the gas-phase protolysis TaFI4 + HF → TaF2I3 + HI
functional: PBE0-D3(BJ)//ωB97X-D3(BJ)
remark: the same calculation in ωB97M-V missed its lab check on activation energies
activation enthalpy at 298 K (from separated reactants, singlet path): 1.7 kJ/mol